Computed values

At the r²SCAN+D4 level, Li2Ag4C3O9 (#1) shows a ρ_calc of 5.06 g/cm^3 and an E_hull (compound itself excluded from the hull) of 32 meV atom⁻¹.
According to GGA-PBE, BaLiPO4 (#173) has a ρ_calc of 3.91 g/cm^3, an E_hull (compound itself excluded from the hull) of -6 meV atom⁻¹ and a cohesive energy E_c of 5.48 eV/atom.
At the r²SCAN level, Ni11Zr9 (#87) shows a ρ_calc of 7.68 g/cm^3, an E_hull (compound itself excluded from the hull) of 89 meV atom⁻¹, a cohesive energy E_c of 5.48 eV/atom and a D(E_F) of 0.58 per eV per atom.
At the r²SCAN level, SrCa2N2 (P-3m1) shows a ρ_calc of 3.52 g/cm^3, an E_hull (compound itself excluded from the hull) of 37 meV atom⁻¹ and a cohesive energy E_c of 3.93 eV/atom.
At the r²SCAN+rVV10 level, SnZnCu2S4 (#82) shows a ρ_calc of 4.66 g/cm^3, an E_hull (compound itself excluded from the hull) of 2 meV atom⁻¹ and a cohesive energy E_c of 3.79 eV/atom. Experiment gives it a density of 4.6 g/cm³ (tetragonal).
At the r²SCAN level, NaOH (#14) shows a ρ_calc of 2.27 g/cm^3, an E_hull (compound itself excluded from the hull) of -137 meV atom⁻¹ and a cohesive energy E_c of 3.53 eV/atom. Experimentally, NaOH (Cmcm) has a density of 2.03 g/cm³ and a cohesive energy of 999.75 kJ/mol (enthalpy of atomisation at 298 K).
According to r²SCAN+rVV10, AcBa3As3 (#161) has a ρ_calc of 6.02 g/cm^3 and a cohesive energy E_c of 4.32 eV/atom.
At the GGA-PBE level, Ba2CuNiO4 (I-42m) shows a ρ_calc of 6.27 g/cm^3, an E_hull (compound itself excluded from the hull) of 130 meV atom⁻¹, a cohesive energy E_c of 4.67 eV/atom and a D(E_F) of 0.83 per eV per atom.
At the GGA-PBE level, La4Zr3O12 (P1) shows a ρ_calc of 5.93 g/cm^3 and a cohesive energy E_c of 7.27 eV/atom.
According to r²SCAN+rVV10, VCuK2S4 (#70) has a ρ_calc of 2.78 g/cm^3, an E_hull (compound itself excluded from the hull) of -13 meV atom⁻¹ and a cohesive energy E_c of 4.10 eV/atom.
According to rev-vdW-DF2, TiCl3 (Pm-3m) has a ρ_calc of 2.34 g/cm^3, an E_hull (compound itself excluded from the hull) of 189 meV atom⁻¹ and a D(E_F) of 0.54 per eV per atom. Experiment gives TiCl3 (phase not stated) a density of 2.66 g/cm³ (298 K).
According to r²SCAN, TlAuBrCl (Ima2) has a ρ_calc of 7.09 g/cm^3, an E_hull (compound itself excluded from the hull) of 31 meV atom⁻¹ and a cohesive energy E_c of 2.69 eV/atom.
According to r²SCAN, YSF (#186) has a ρ_calc of 3.97 g/cm^3 and a cohesive energy E_c of 5.97 eV/atom. When YSF (hexagonal β, P63/mmc) is measured, the density is 3.93 g/cm³ (293 K, directly measured, not X-ray, direct density measurement).
According to r²SCAN+U, cubic VCsF3 has a ρ_calc of 5.09 g/cm^3.
At the r²SCAN level, CdKCsO2 (#15) shows a ρ_calc of 4.74 g/cm^3, an E_hull (compound itself excluded from the hull) of 1 meV atom⁻¹ and a cohesive energy E_c of 2.93 eV/atom.
At the r²SCAN level, Mn3SbTe2 (P63/mmc) shows a ρ_calc of 6.31 g/cm^3, a cohesive energy E_c of 3.19 eV/atom and a D(E_F) of 0.27 per eV per atom.
At the r²SCAN level, Tl2SeO3 (#36) shows a ρ_calc of 6.93 g/cm^3, an E_hull (compound itself excluded from the hull) of 38 meV atom⁻¹ and a cohesive energy E_c of 3.41 eV/atom.
According to r²SCAN+U, Cs2KCoF6 (P-1) has a ρ_calc of 4.24 g/cm^3.
According to r²SCAN+rVV10, RhAgF6 (#148) has a ρ_calc of 5.28 g/cm^3, an E_hull (compound itself excluded from the hull) of -56 meV atom⁻¹, a cohesive energy E_c of 3.39 eV/atom and a D(E_F) of 0.44 per eV per atom.
According to r²SCAN+U, W2CrNaO8 (#13) has a ρ_calc of 6.81 g/cm^3 and an E_hull (compound itself excluded from the hull) of -8 meV atom⁻¹.
According to r²SCAN+U, Fe7Ca3O13 (#8) has a ρ_calc of 3.34 g/cm^3 and an E_hull (compound itself excluded from the hull) of 109 meV atom⁻¹.
According to r²SCAN, CsC2N3 (Ima2) has a ρ_calc of 2.60 g/cm^3 and a cohesive energy E_c of 5.15 eV/atom.
According to r²SCAN+U+rVV10, MoCs2Cl6 (#225) has a ρ_calc of 3.60 g/cm^3 and an E_hull (compound itself excluded from the hull) of -61 meV atom⁻¹.
At the r²SCAN level, NbK2HO3 (#107) shows a ρ_calc of 3.39 g/cm^3 and an E_hull (compound itself excluded from the hull) of -18 meV atom⁻¹.